Calculated properties

Within PBEsol, layered hexagonal (held flat) AlN with Sc on 25% of the cation sites (stress-free, one quasi-random Al36Sc12N48 cell) is found to have a lattice constant a of 3.401 Å and a lattice constant c of 4.241 Å.
Within r2SCAN+rVV10, the rutile modification of TiO2 ((111) film strained 50% of the way to the lattice of IrO2, space group C2/m, the ideal rutile cell's axes a ≤ b) (remark: not checked against measurements; its symmetry isn't settled) is found to have a lattice constant a of 4.565 Å, a lattice constant b of 4.565 Å, a lattice constant c of 2.968 Å, a volume per formula unit of 30.92 Å³ and a largest deviation of a cell angle from 90° of 0.9 degrees.